free-standing (-111) slab of monoclinic (P21/c) Hf0.5Zr0.5O2 with 6 cation layers, Hf and Zr in alternate planes, with 2 H2O taken up on each face, doped with 2 Y for Hf and 1 O vacancy per 44 Å² cell, dopants in the second cation layer at the face with the higher vacuum level before doping | LDA on r2SCAN+rVV10 geometries (remark: not checked against measurements) | energy to dissolve bixbyite Y2O3 in the host and precipitate monoclinic HfO2: 0.433 eV per Y
IrCl(CO)3(a) → Ir(CO)3(a) + Cl(a) on the Ir(111) surface with a preadsorbed silicon density of 7.8 atoms/nm², surface cell area 1.03 nm² | rev-vdW-DF2 (remark: this method missed its lab check on clean surfaces' barriers; the surface itself rearranges) | Ea,app (from the gas-phase reactant): -2.46 eV | coverage-induced shift of the transition-state energy from its clean-surface value, both relative to the gas phase: 0.73 eV
alpha-Al2O3, complex of substitutional C on the O site and substitutional N on the O site, ground-state configuration in each charge state | DFT-HSE06 (remark: not checked against measurements) | acceptor ionization energy (-/0): 4.23 eV | pressure derivative of the (0/-1) level position above the valence-band maximum: 6 meV/GPa | linear pressure coefficient of E_CBM − ε(0/-1): 45 meV/GPa
Al(CH3CH(CH2)CH3)2(N(CH3)2) adsorbed on Al-terminated D023-ZrAl3(110) | detailed balance with unit sticking on r2SCAN+rVV10//rev-vdW-DF2 (remark: the same calculation in rev-vdW-DF2 missed its lab check on binding energies; some starts fell apart, so it may be short-lived) | log10 k_des(200 °C) in s⁻¹: -2.6 | log10 k_des(300 °C) in s⁻¹: 1.2 | log10 k_des(400 °C) in s⁻¹: 3.9
first TS of Ga-O cleavage (Ga2O3 cluster model GaCl2(H2O)-OGa(OH)2(H2O), etchant HF with H3O⁺, aqueous), 3 further explicit waters, etchant at 1 mol/L, its parts already together, a path on which the metal first binds the new group; at this point: Ga-F forms | B3LYP-D4/C-PCM | length of the Ga–O bond to the leaving group: 1.897 Å | unsigned wavenumber of the imaginary mode: 92 1/cm | interatomic distance r(Ga-F) for the developing bond: 2.600 Å | bond angle between the attacking and departing groups: 76 °
unfunctionalized TiN(100), ordered monolayer of the alkyne C20H38 (R-C≡CH → RCC* + ½ H2, R = octadecyl) | rev-vdW-DF2 (remark: this kind of calculation missed its lab check) | SAM packing density with the lowest energy per adsorbate (3.2 vs 3.74 vs 4.48): 3.20 molecules/nm²
beryllium- and antimony-doped TiO2 anatase (1 Be and 2 Sb in place of titanium in 16 formula units), relaxed to zero stress, lowest-energy configuration sampled | DFT-PBEsol (remark: the same calculation in r2SCAN+rVV10 missed its lab check; the rutile cell is partly reconstructed; the rutile cell can't hold a distortion that may lower it; these methods wrongly put other TiO2 phases below rutile) | energy difference ΔE relative to the rutile structure: 8.5 meV per formula unit
monoclinic ZrO2, complex of substitutional Ga on the Zr site and substitutional Ta on the Zr site, charge 0, atom: Ga with 6 O at 1.92 to 2.22 Å, part of the defect | r2SCAN ΔSCF (remark: such values missed their lab check, which had only other elements) | Ga 2p binding energy minus that of gallium substituting for zirconium in charge state -1: 0.14 eV | initial-state component of the Ga 2p XPS chemical shift, referenced to gallium substituting for zirconium in the -1 charge state: 0.14 eV | final-state component of the Ga 2p CLS (vs. Ga_Zr with q = -1): 0.00 eV
Ru (space group P63/mmc), Mn-Mn pair (Mn on Ru's site), 96-site supercell, 2.71 Å apart, on lattice sites 2.71 Å apart, sharing 4 host neighbours, antiparallel moments | DFT-r2SCAN (remark: this method missed its lab check on indium's pairs in Cu and Ag; the functionals find different magnetic states; this functional magnetizes the host in some of these cells, perhaps spuriously) | E_bind (> 0 attractive, < 0 repulsive): 0.044 eV
non-crystalline Ga-Zn oxide of metal composition Ga:Zn = 1:5, O vacancy holding one H (charge 0; as H on metal; the missing O was bonded to 1 Ga and 3 Zn; nearest metals Zn at 1.6 Å, Ga at 1.9 Å, Zn at 2.3 Å, Zn at 2.3 Å and Ga at 3.2 Å) | LAK on r2SCAN geometries (remark: not checked against measurements; a learned potential made the glass; it may ionize in a larger cell; this form is never the stable one in HSE06) | standard deviation of the complete electron paramagnetic resonance line shape from hyperfine coupling to indium, gallium and hydrogen nuclei: 112.8 mT | standard deviation of the full EPR spectrum due to In, Ga and H hyperfine splittings excluding the largest-contributing nucleus: 4.0 mT | unpaired-spin participation ratio relative to the cell size (about 150 atoms): 0.038
cubic TiC (space group #225), vacancy-mediated Ir diffusion, substitutional on the C site, paired with V_C | optB86b-vdW on r2SCAN geometries (remark: not checked against measurements; activation energies built on it missed their lab check) | migration barrier in all three dimensions: 2.54 eV | maximum saddle-point energy of the dopant-moving jumps, with the lowest dopant–vacancy pair as zero: 2.54 eV
HfSiO4 (space group I41/amd), Ge on Hf's site, charge +1, spin 1/2, about C1 symmetry, nucleus: Ge with 6 O at 1.89 to 2.01 Å, part of the defect, 2.91 Å from the atom with the most spin | r2SCAN on HSE06 geometries (remark: the isotropic part lacks core polarization) | ⁷³Ge isotropic HF parameter a: -0.49 MHz | anisotropic ⁷³Ge hyperfine coupling constant b (A∥ = a + 2b): 0.04 MHz